{"compound": "In-As bond oxidation in an aqueous medium with H2O2 as the oxidizing agent (InAs represented by an InCl2(H2O)-AsH2 cluster)", "system": "stepwise oxidation mechanism, 3 additional explicit waters, etchant concentration 1 mol/L", "method": "ωB97M-V/C-PCM//B3LYP-D4", "remark": "this method missed its lab check; probably too high, as this functional overestimates saddles with a long O-O bond; includes the metal's uptake of water; the metal may hold too few waters", "Gibbs energy of the first transition state relative to the separated reactants (As-O forms, O-O breaks and 3 H transfers, 25 °C) [kJ/mol]": 114.6}
{"compound": "5-layer stack of GaS in AbbA BccB CaaC AbbA BccB stacking", "system": "sites labeled bottom to top, uppercase for anions and lowercase for cations", "method": "r2SCAN+rVV10", "remark": "not checked against measurements", "interlayer binding energy per interface [meV/Å²]": 15.60, "dipole potential step (upper vacuum relative to lower vacuum) [mV]": -41.3, "vertical 2D polarization (up is positive) [pC/m]": -0.366}
{"compound": "Cl-passivated Si(001)-(2×1) with +3.0% biaxial in-plane strain", "system": "reaction H2(g) + Cl* → H* + HCl(g) (exchange with a surface group; the two bonds swap partners) at a surface Si atom, cell cross-section 2.51 nm² parallel to the surface", "method": "rev-vdW-DF2//r2SCAN+rVV10", "remark": "not checked against measurements", "adsorption energy before reaction (negative if bound) [eV]": -0.04, "reaction energy from separated reactants to separated products [eV]": 0.79, "reaction energy to the adsorbed product state, referenced to the separated reactants, before desorption [eV]": 0.65, "desorption energy of the gas-phase product [eV]": 0.14}
{"compound": "F_ad on NiSi(111) (mixed Ni/Si termination)", "system": "axes b < a < c, the most weakly bound atom of an adsorbed layer of 5.2 F atoms/nm² (4 per cell), with the others left on the surface, most stable site", "method": "rev-vdW-DF2", "Δz of F from the topmost clean-surface atoms (positive outward) [Å]": 1.43, "shortest F–Si distance [Å]": 1.64, "distance d_F–F to the nearest neighbouring F of the overlayer [Å]": 3.31, "net Bader charge of F [e]": -0.84}
{"compound": "hafnium silicate (HfSiO4)", "space_group": "I41/amd, no. 141", "system": "B-on-Si substitution (BSi), charge 0, spin 1/2, about Cs symmetry, nucleus: O with 1 B at 1.45 Å and 2 Hf at 2.14 to 2.22 Å, 2.5 Å from the atom with the most spin, mean of 2 alike", "method": "HSE06 hybrid DFT", "p-projected spin magnetization within the atom's PAW sphere [electrons]": 0.039}
{"compound": "an O vacancy near the interface of amorphous HfO2 on amorphous InGaZn4O7", "system": "2.0 Å into the amorphous InGaZn4O7 from interface 2, at a site bonded to 1 Ga + 1 In + 2 Zn, Fermi level at the VBM of amorphous InGaZn4O7, against O2 molecules", "method": "HISS", "remark": "one site in one model; includes a wider rearrangement of the stack; not checked against measurements", "defect formation energy in charge state 0 [eV]": 4.15}
{"compound": "hydroxylated m-HfO2(-111) with terminal and bridging OH coverages of 2.3 and 2.3 nm⁻²", "system": "surface Hf atom (bonded to 6 O, and to O of the adsorbate; 1.8 Å below the adsorbate-free surface's top heavy atom) beside intact adsorbed MoO2Cl2, at a coverage of 0.76/nm²", "method": "HSE06 ΔSCF on r2SCAN+rVV10 geometries", "remark": "its lab check passed, but had no case like this; less sure for a transition metal in a compound", "E_B(Hf 4f7/2) − E_B(substrate Hf 4f7/2) [eV]": 0.09}
{"compound": "clean (10-10) surface of AlN", "system": "Si atom (bonded to 4 F) of intact adsorbed SiF4, at a coverage of 1.08/nm²", "method": "r2SCAN ΔSCF on r2SCAN+rVV10 geometries", "remark": "its lab check passed, but had no case like this; at best metastable, as a reacted form is lower; less sure, as electrons probably drifted into a level that the hole pulls down", "Si 2p3/2 binding energy (referenced to the vacuum level of the adsorbate-free surface, calibrated to one measured line) [eV]": 111.67}
{"compound": "second transition state in the aqueous cleavage of the Si-N bond of Si(OH)3-N(SiH3)2 (a cluster model of silicon nitride) by F⁻", "system": "3 further explicit waters, etchant at 1 mol/L, associative path; at this point: H transfer", "method": "ωB97M-V/SMD//B3LYP-D4", "WBI of the Si–N bond to the leaving group": 0.43, "charge of the central Si in Knizia's intrinsic atomic orbital scheme [e]": 1.88, "intrinsic atomic orbital (IAO) charge of the departing nitrogen [e]": -1.20}
{"compound": "N/RuSi(110) with mixed Ru/Si termination (CsCl-type)", "system": "0.97 nm² of surface per periodic cell", "method": "optB88-vdW//rev-vdW-DF2", "remark": "not checked against measurements; the surface itself rearranges; lies above a mixture of thinner and denser layers in rev-vdW-DF2", "average formation energy per adsorbate at a coverage of 10.3 nm⁻², relative to gas-phase N2 [eV]": -0.03, "average formation energy per adsorbate at a coverage of 13.4 nm⁻², relative to gas-phase N2 [eV]": 0.03}
{"compound": "gas-phase dissociative electron attachment e⁻ + TaCpCl4 → TaCpCl3 + Cl⁻", "method": "B2GP-PLYP-D3(BJ)//ωB97X-D3(BJ)", "remark": "not checked against measurements", "0 K thermochemical threshold energy [eV]": -0.06}
{"compound": "wurtzite AlN alloyed with Mg and Ta at 33.3% and 16.7% of the cation sites, respectively", "system": "zero external stress, random alloy modelled by one Al24Mg16Ta8N48 SQS", "method": "r2SCAN+rVV10", "average Born effective charge of Al perpendicular to the c axis [e]": 2.67, "mean Born dynamical charge of Al along [0001] or [001] (c axis) [e]": 2.80, "average Born effective charge of Ta perpendicular to the c axis [e]": 3.84, "mean Born dynamical charge of Ta along [0001] or [001] (c axis) [e]": 4.48, "average Born effective charge of Mg perpendicular to the c axis [e]": 1.81, "mean Born dynamical charge of Mg along [0001] or [001] (c axis) [e]": 2.05}
{"compound": "ZrI⁻ + Cl dissociation channel of electron attachment to an isolated ZrClI molecule", "method": "CCSD(T)//ωB97X-D3(BJ)", "remark": "not checked against measurements", "0 K thermochemical threshold energy [eV]": 4.01}
{"compound": "amorphous InGaZnO4", "system": "Ga atom (bonded to 4 O; 3.45 Å from the defect) at an O vacancy (charge 0; the missing O was bonded to 1 In and 3 Zn; nearest metals In at 1.6 Å, Zn at 1.8 Å, Zn at 2.2 Å, Zn at 2.6 Å and In at 3.2 Å)", "method": "HSE06 on r2SCAN geometries", "remark": "such values missed their lab check; a learned potential made the glass", "⁷¹Ga quadrupole coupling C_Q (eQV_zz/h) [MHz]": 18.7}
{"compound": "clean Al(111) surface", "system": "O atom (in Cl3MoO; bonded to Mo) of the adsorbed product of the step MoOCl4 → MoOCl3* + Cl*, at a coverage of 0.91/nm²", "method": "RPBE ΔSCF on r2SCAN+rVV10 geometries", "remark": "its lab check passed, but had no case like this; the product may have lower forms", "binding energy of the O 1s photoemission line (zero at the Fermi level, calibrated using one measured line) [eV]": 530.02}
{"compound": "dissociative ionization of gas-phase IrCl2Br2 by electron impact to give IrCl2Br⁺ + Br + 2e⁻", "method": "CCSD(T)//ωB97X-D3(BJ)", "remark": "not checked against measurements; a ground state's spin is unsure", "0 K thermochemical threshold energy [eV]": 11.16}
{"compound": "interstitial O at the coincidence interface of C54 TiSi2(001) with Ti-terminated TiN(111)", "system": "one solute atom per 1.38 nm², matched at 7:19 surface cells, rotated by 4.2°, TiN strained by -3.1% and -3.6%, with a the shortest axis and c the longest", "method": "RPBE", "remark": "the same calculation in r2SCAN missed its lab check; an idealized interface, with no sites tried inside the TiN; the host has moments that may be an artifact; the interface was relaxed in a higher electronic state; the conductor would break within itself first", "free-surface minus interface segregation energy per solute atom (Rice-Wang, negative = embrittling), with the solute on the TiN fracture surface [eV]": -1.82}
{"compound": "elementary step CoCl2* + H* → CoCl* + HCl* on Al/Co-terminated CoAl(110)", "method": "harmonic transition-state theory on optB88-vdW//rev-vdW-DF2", "remark": "the same calculation in rev-vdW-DF2 missed its lab check on barriers; the program warned about an electronic state", "lg(k_f/s⁻¹) at 200 °C, site-normalised, unit coverages": -7.9, "lg(k_f/s⁻¹) at 300 °C, site-normalised, unit coverages": -4.0, "lg(k_f/s⁻¹) at 400 °C, site-normalised, unit coverages": -1.3, "log10 of the reverse reaction rate per site in s⁻¹ at unit coverages and 300 °C": 6.4}
{"compound": "gas-phase reaction PdBr2 → PdBr + Br", "method": "a collision-limit estimate on ωB97M(2)//PBE0-D3(BJ)", "remark": "not checked against measurements; a ground state's spin is unsure", "log10 of an upper bound on the high-pressure rate constant in s⁻¹ at 200 °C": -4.4, "log10 of an upper bound on the high-pressure rate constant in s⁻¹ at 300 °C": -0.9, "log10 of an upper bound on the high-pressure rate constant in s⁻¹ at 400 °C": 1.6}
{"compound": "interstitial Cl in amorphous Ga-Zn oxide (Ga:Zn = 2:1)", "system": "at a site where it rests at charge -1 as a chloride ion, with Cl bonded to Zn at 2.48 Å, Zn at 2.56 Å, Ga at 2.70 Å, Zn at 2.77 Å, Fermi level at the conduction band minimum, against ½Cl2", "method": "HSE06 hybrid DFT", "remark": "a learned potential made the glass; not checked against measurements; one site in one model", "formation energy in charge state -1 [eV]": -1.93}
{"compound": "3C-silicon carbide", "space_group": "F-43m, no. 216", "system": "Be-on-C substitution (BeC), Δμ_i = 0 for all elements, relative to the elemental phases", "method": "HSE06 hybrid DFT", "remark": "not checked against measurements", "defect formation energy of the 0 charge state for E_F at the valence band edge [eV]": 5.87, "defect formation energy of the -1 charge state for E_F at the valence band edge [eV]": 7.57}
{"compound": "BCl3 adsorbed on monolayer WSe2 (freestanding)", "system": "coverage 0.66 × 10¹⁴ cm⁻², molecular state", "method": "r2SCAN+rVV10", "slab deformation energy [eV]": 0.00, "distortion energy of the adsorbate, E_dist,ads [eV]": 0.00, "adsorbate-surface interaction energy relative to the deformed fragments [eV]": -0.36, "change in nonlocal dispersion energy on adsorption [eV]": -0.27, "change in zero-point energy upon adsorption [eV]": 0.01, "maximum adsorbate vibrational wavenumber (harmonic approximation) [cm^-1]": 941}
{"compound": "the fourth transition state in the aqueous cleavage of the Si-N bond of Si(NH2)2F-NHSiH3 (a cluster model of silicon nitride) by F⁻", "system": "4 further explicit waters, etchant at 1 mol/L, associative path; at this point: H transfer", "method": "B3LYP-D4/C-PCM", "Si–N(leaving group) distance [Å]": 1.910, "magnitude of the imaginary wavenumber [cm^-1]": 1002}
{"compound": "the gas-phase reaction Li(OEt) → LiH + MeCHO", "method": "CCSD(T)//PBE0-D3(BJ)", "remark": "not checked against measurements; the saddle lies below the separated products", "one-step enthalpy of the transition state relative to the reactants at 298 K [kJ/mol]": 139.5}
{"compound": "Al2O3(0001) (α phase, clean surface)", "system": "ordered monolayer of the phosphonic acid C4H11O3P (R-PO(OH)2 → RPO3H* + H*, R = butyl, H* on a surface anion), coverage 5.11 molecules nm⁻², 1 per surface cell", "method": "BEEF-vdW on rev-vdW-DF2 geometries", "remark": "this kind of calculation missed its lab check; such changes were mostly too negative; protons moved, so the layer isn't quite the equation's product; includes a rearrangement of the surface", "vacuum level shift ΔE_vac on coating, excluding band bending [eV]": -0.03}
{"compound": "amorphous In-Zn-O with In:Zn = 1:3", "system": "Zn atom (bonded to 4 O; 3.40 Å from the defect) at interstitial H (charge -1; as a hydroxyl; nearest metals Zn at 2.4 Å, In at 2.5 Å, Zn at 2.6 Å, In at 2.6 Å and Zn at 2.8 Å)", "method": "LAK on r2SCAN geometries", "remark": "such values missed their lab check; a learned potential made the glass; metals trap two of the electrons, and in HSE06 such forms are almost never as stable as charge +1; includes a lasting rearrangement of the glass", "⁶⁷Zn C_Q [MHz]": -15.5}
{"compound": "Al(C2H5)3 adsorbed on Al-terminated θ-CuAl2(001) precovered with 6.2 C2H5 per nm²", "system": "1.46 nm² cell", "method": "r2SCAN+rVV10//rev-vdW-DF2", "remark": "the same calculation in rev-vdW-DF2 missed its lab check on clean surfaces; the surface itself rearranges; it binds differently on the clean surface", "ΔΔE_ads vs. clean surface (positive = weaker binding) [eV]": 0.69}
{"compound": "removal of OH from gaseous CuF(OH) to leave CuF", "method": "ωB97M-V//ωB97X-D3(BJ)", "remark": "not checked against measurements; the double hybrid and the other functionals disagree", "D_0 [eV]": 2.80}
{"compound": "amorphous In-Ga-Zn-O (In:Ga:Zn = 4:2:3)", "system": "Zn atom (bonded to 4 O; 2.98 Å from the defect) at interstitial H (charge -1; as H on metal; nearest metals In at 1.8 Å, Ga at 2.3 Å, Ga at 2.7 Å, Zn at 2.8 Å and Zn at 3.0 Å)", "method": "HSE06 on r2SCAN geometries", "remark": "such values missed their lab check; a learned potential made the glass; usually not the lowest form at this charge", "⁶⁷Zn C_Q [MHz]": 28.1}
{"compound": "otherwise H-covered Si(001)-2×1", "system": "reaction PH3(g) → PH2* + H* (dissociative adsorption; PH2 goes to the Si atom and H to the Ge atom) at the two atoms of one dimer (bare Si and bare Ge), 2.36 nm² cell", "method": "transition-state theory on rev-vdW-DF2//r2SCAN+rVV10", "remark": "r2SCAN+rVV10 missed its lab check on barriers", "log10(rate/s⁻¹) per free site from the gas at 1 Torr, 400 °C": 4.3, "log10(rate/s⁻¹) per free site from the gas at 1 Torr, 600 °C": 3.9, "log10(rate/s⁻¹) per free site from the gas at 1 Torr, 800 °C": 3.7, "log10(rate/s⁻¹) per free site from the gas at 1 Torr, 1000 °C": 3.5, "log10 of the rate coefficient in s⁻¹ for crossing the barrier out of the adsorbed state at 400 °C": 7.6, "log10 of the rate coefficient in s⁻¹ for crossing the barrier out of the adsorbed state at 600 °C": 8.7}
{"compound": "α-cristobalite SiO2(101) surface with 2.4 OSi(CH3)3 and 2.4 OH groups per nm²", "system": "surface O atom (bonded to H and Si, and to Al of the adsorbate; 3.4 Å below the adsorbate-free surface's top heavy atom) beside intact adsorbed AlMe3, at a coverage of 0.61/nm²", "method": "PBEsol ΔSCF on r2SCAN+rVV10 geometries", "remark": "its lab check passed, but had no case like this; one of several forms of this termination", "O 1s binding energy (referenced to the vacuum level of the adsorbate-free surface, calibrated to one measured line) [eV]": 538.74, "E_B(O 1s) − E_B(substrate O 1s) [eV]": 1.51}
{"compound": "wurtzite zinc oxide", "space_group": "P63mc, no. 186", "system": "C-on-O substitution (CO), charge 0, spin 1, about C1 symmetry, nucleus: O with 4 Zn at 1.97 to 2.00 Å, 3.18 Å from the atom with the most spin, mean of 2 alike", "method": "r2SCAN on HSE06 geometries", "remark": "the sign means little, as η is near 1", "e²qQ/h for ¹⁷O [MHz]": 0.43}